Computed values

## CH2C(C)C* → CHC(C)C* + H* on Ni(111)
r2SCAN+rVV10//rev-vdW-DF2 results
remark: the same calculation in rev-vdW-DF2 missed its lab check
E_TS − E_IS, with the adsorbed reactant as initial state: 0.97 eV

## clean RuAl(110) surface, surface Ru atom (bonded to 6 Al and 4 Ru, and to C and Co of the adsorbate; 0.2 Å above the adsorbate-free surface's top heavy atom; one of 2 alike) beside reacted dicobalt hexacarbonyl tert-butylacetylene (split into C10H9Co2O4 (on Al and Ru), 2 × CO (on Ru) and H (on Ru)), coverage 1.00 × 10¹⁴ cm⁻²
r2SCAN on r2SCAN+rVV10 geometries results
remark: other products may be lower
Bader atomic charge q(Ru) in the electronic ground state: -1.37 e
Bader atomic charge q(Ru) in the core-hole final state, hole charge counted: -1.34 e

## monoclinic HfO2(010) sandwiched between TiN(001) electrodes, F on O's site (2.1 Å into the monoclinic HfO2(010) from the electrode's outer plane; nearest its centre are F at 0.0 Å, Hf at 2.1 Å and Ti at 2.2 Å) in a stack
PBEsol on r2SCAN geometries results
remark: atoms' shifts narrowly missed their lab check; one small model of the interface; the stack has a lower, rebuilt form; includes a wider rearrangement of the stack; atoms move off their sites
initial-state O 1s binding energy shift due to the defect, for a single atom 2.8 Å from the defect centre: 0.00 eV
defect-induced N 1s core-level binding energy shift (initial-state approximation, single atom at 2.9 Å from the defect centre, lower-valued of 2 groups there): -0.23 eV
initial-state ΔBE(N 1s) due to the defect (single atom, higher ΔBE of 2 site types 2.9 Å from defect center): -0.04 eV
defect-induced O 1s core-level binding energy shift (initial-state approximation, single atom at 3.0 Å from the defect centre, lower-valued of 2 groups there): -0.48 eV
initial-state ΔBE(O 1s) due to the defect (single atom, higher ΔBE of 2 site types 3.0 Å from defect center): 0.64 eV
initial-state N 1s binding energy shift due to the defect, for a single atom 3.0 Å from the defect centre: 0.05 eV

## TaBr⁺ formation from gaseous TaOBr⁺ by neutral loss of O
ωB97M-V//ωB97X-D3(BJ) results
remark: not checked against measurements
dissociation energy D_0: 7.39 eV

## gas-phase dissociation PtHMe3 → PtMe3 + H
PBE0-D3(BJ)//ωB97X-D3(BJ) results
remark: not checked against measurements
BDE(0 K): 2.24 eV

## isolated neutral I–Au diatomic system, lowest-energy electronic solution found, head-on encounter, energy as E_CM
scalar-relativistic ωB97M-V results
remark: not checked against measurements
distance of closest approach at 1000 eV: 0.775 angstrom
distance of closest approach at 3000 eV: 0.570 angstrom

## Gd-doped wurtzite Al0.67Sc0.33N with Gd on 2.08% of cation sites, fully relaxed, one Al31Sc16GdN48 SQS, lowest unconstrained polarization switching pathway found for 48 f.u.
HSE06 on r2SCAN+rVV10 geometries results
remark: 4f levels left out
calculated band gap (at the transition state): 3.91 eV

## N on O's site in amorphous In-Zn oxide (In:Zn = 1:1), at an O site originally bonded to Zn at 1.97 Å, Zn at 1.98 Å, Zn at 2.02 Å, In at 2.21 Å
HSE results
remark: a learned potential made the glass; not checked against measurements, and a related check on crystals missed; a single hole may be bound too weakly; one site in one model
effective two-electron correlation energy (U_eff): -0.21 eV

## gas-phase reaction In(OiPr) → In(OH) + propene
transition-state theory on ωB97M-V//PBE0-D3(BJ) results
remark: not checked against measurements
lg(k∞/s⁻¹) at T = 200 °C: -15.3
lg(k∞/s⁻¹) at T = 300 °C: -10.3
lg(k∞/s⁻¹) at T = 400 °C: -6.7

## Cd-substituted polar orthorhombic Hf0.5Zr0.5O2 with Cd on 3.12% of cation sites and 1.56% of the O sites vacant to compensate it, fully relaxed, one Zr16Hf15CdO63 special quasirandom structure (SQS), single-domain, x_1 along the long axis and x_3 along P, with P referenced to fluorite
r2SCAN+rVV10 results
remark: not checked against measurements
piezoelectric coefficient d33: -2.0 pm/V
piezoelectric coefficient d31: -1.8 pm/V
piezoelectric coefficient d32: -2.8 pm/V
piezoelectric coefficient d15: -2.0 pm/V
piezoelectric coefficient d24: 7.5 pm/V
effective piezoelectric coefficient d33,f of a clamped film along c: -3.51 pm/V

## non-crystalline In–Ga–Zn oxide with [In]:[Ga]:[Zn] = 2:3:1, O atom (bonded to 3 In and 1 Zn; 2.80 Å from the defect) at interstitial H (charge +1; as a hydroxyl; nearest metals Ga at 2.4 Å, In at 2.4 Å, Zn at 2.5 Å, Ga at 2.6 Å and Ga at 2.9 Å)
r²SCAN results
remark: such values missed their lab check; a learned potential made the glass
electric quadrupole coupling constant C_Q of the O-17 nucleus: 2.08 MHz
η_Q: 0.75

## SiH3OC(CH3)(CHC(CH3)(O)) adsorbed on Mo(321)
r2SCAN+rVV10//rev-vdW-DF2 results
remark: the same calculation in rev-vdW-DF2 missed its lab check on binding energies; a lower, chelated state may have been missed; some starts fell apart, so it may be short-lived
adsorption Gibbs free energy ΔG_ads(T, p) at T = 200 °C and p = 10 Pa, harmonic approximation: -3.30 eV
adsorption Gibbs free energy ΔG_ads(T, p) at T = 300 °C and p = 10 Pa, harmonic approximation: -2.97 eV
adsorption Gibbs free energy ΔG_ads(T, p) at T = 400 °C and p = 10 Pa, harmonic approximation: -2.64 eV

## substitutional Mo on the Si site 0.6 Å below the Ni-terminated δ-Ni2Si(100) surface, shortest axis b, longest axis c
rev-vdW-DF2 results
Δz of Mo from the topmost clean-surface atoms (positive outward): -1.12 angstrom
deviation of the molybdenum atom from the regular lattice position: 0.52 angstrom
nearest-neighbor Mo–Ni distance: 2.38 angstrom
nearest-neighbor Mo–Si distance: 2.90 angstrom
Bader net atomic charge Q(Mo): 0.64 e
largest atomic displacement in the host lattice: 0.20 angstrom

## P at a subsurface interstitial site of Si-terminated tetragonal MoSi2(112), P coverage of 1.2 atoms/nm², most favorable site 2.15 to 4.3 Å beneath the surface
rev-vdW-DF2 results
remark: metastable, as a structure with a displaced host atom lies over 1 eV lower
largest atomic displacement in the host lattice: 1.18 angstrom
energy cost of distorting the host lattice: 4.93 eV

## SiO2 (amorphous, dried, strained exposed Si, 1.4 free OH/nm²), reaction MoOCl4 → MoOCl2* + Cl* + Cl* (in which further bonds part too, opening one of the surface's Si-O bonds), supercell area 1.45 nm², p_gas = 10 Pa
transition-state theory on ωB97M-V//r2SCAN+rVV10 results
remark: r2SCAN+rVV10 missed its lab check on sticking probabilities; a lower path may exist; one patch of a glass that a learned potential made; the slab has a lower form; with estimated vibrations
log10 of the surface reaction rate constant relative to the adsorbed state, k in s⁻¹, T = 250 °C: 12.0

## O vacancy near the interface of amorphous Al2O3 on bixbyite In2O3(001), 7.3 Å past interface 1 into the bixbyite In2O3
TASK results
remark: one site in one model; shallow levels aren't counted
stable charge state with the Fermi level at the valence band maximum of bixbyite In2O3: 2 e
net charge of the most stable defect state when E_F coincides with E_C of bixbyite In2O3: 0.00 e

## the aqueous equilibrium [ZnF2(H2O)4] ⇌ [ZnF2(OH)(H2O)]⁻ + 2 H2O + H⁺
LC-ωPBE-D3(BJ)/SMD//B3LYP-D4 with no outer waters and a literature proton hydration energy results
remark: the same calculation in ωB97M-V/SMD missed its lab check; the method's mean absolute error on like measurements is 4.1 log units
acid dissociation constant (pKa) at 25 °C: 6.6

## a-MoO3 with 4.1 OH/nm² (Mo native oxide model), reaction Ru(chd)(CO)3 → Ru(chd)(CO)2* + CO (Ru(chd)(CO)3 = tricarbonyl(1,3-cyclohexadiene)ruthenium), supercell area 1.46 nm², p_gas = 10 Pa
transition-state theory on HSE06-D3(BJ)//r2SCAN+rVV10 results
remark: r2SCAN+rVV10 missed its lab check on sticking probabilities; from a constrained structure, not a true saddle; one patch of a glass that a learned potential made; with estimated vibrations
log10 of the reactive sticking coefficient at 250 °C: -8.2

## Al-doped, O-deficient anatase TiO2 (4 Al_Ti + 2 V_O in 12 f.u.), one quasi-random structure, cell and atomic positions fully optimized
GGA-PBEsol results
remark: the same calculation in r2SCAN+rVV10 missed its lab check; these methods wrongly put other TiO2 phases below rutile
total energy with respect to the rutile phase: -120.9 meV per formula unit

## tetragonal (P42/nmc) HfO2 with Al on 12.5% of the cation sites and compensating vacancies on 3.12% of the O sites, with the dopants filling adjacent cation planes in turn, normal to the polar phase's a axis, Hf28Al4O62 supercell, cell shape and volume relaxed to zero stress
GGA-PBEsol results
remark: the same calculation in r2SCAN+rVV10 missed its lab check; the tetragonal cell is distorted, and is tetragonal only on average; the cell is held, and may deform if free
average clamped static dielectric constant: 30.7
smallest principal value of ε_r^S (static): 21.0
intermediate principal static dielectric constant at constant strain: 32.1
greatest principal value of the static relative permittivity tensor at zero strain change: 39.1

## nitrogen substituting for oxygen in amorphous indium gallium zinc oxide (In:Ga:Zn = 2:1:2), first shell of the O site before the defect is introduced: Ga at 1.82 Å, In at 2.17, 2.27 and 2.31 Å
r²SCAN results
remark: a learned potential made the glass; not checked against measurements, and a related check on crystals missed; a single hole may be bound too weakly; one site in one model
effective two-electron correlation energy (U_eff): -0.01 eV

## a free-standing (0001) film of 5 cation layers cut from wurtzite (P63mc) ZnO, bare, faces named by its polarization as cut
HSE06 on r2SCAN+rVV10 geometries results
remark: not checked against measurements; the film left that phase as it relaxed, and what it became depends on the search; the k-mesh can miss a band edge
ionization energy at the positive polar face: 6.08 eV
ionization energy of the negative polar surface: 6.11 eV
electron affinity (positive polarization face): 3.12 eV
electron affinity χ of the negatively poled surface: 3.14 eV
calculated band gap (counting any surface states): 2.97 eV

## polar o-phase (Pca21) ZrO2 (011) film with 4 layers of metal ions and vacuum on both sides, c as polar axis, F⁻ bound to the positive polar surface and F on O sites of the negative one, areal density 1 per 38 Å² each
r2SCAN on r2SCAN+rVV10 geometries results
remark: not checked against measurements
surface energy γ (mean of both faces, relative to the crystal and free HF and H2O at 0 K): 0.81 J/m²
total energy referenced to the monoclinic (P21/c) bulk crystal and isolated HF and H2O at T = 0 K: 527.3 meV per cation
energy of the parent bulk crystal relative to the bulk monoclinic (P21/c) phase: 50.0 meV per cation
vacuum level of the positively polarized surface relative to the negatively polarized surface: 1.80 eV

## Cu3Al (#59), native Cu interstitial (Cu_i), ~⟨10-1⟩ Cu-Cu dumbbell interstitial on the Cu sublattice, b > a
r2SCAN + dilute-defect thermodynamics with r2SCAN vibrations results
remark: not checked against measurements
log₁₀ of the thermal-equilibrium defect concentration per lattice site at 400 °C at exact stoichiometry: -21.0
base-10 logarithm of the equilibrium number of defects per lattice site at 400 °C in off-stoichiometric material with 0.2 at.% excess aluminum: -21.1
base-10 logarithm of the equilibrium number of defects per lattice site at 400 °C in off-stoichiometric material with 0.2 at.% excess copper: -20.9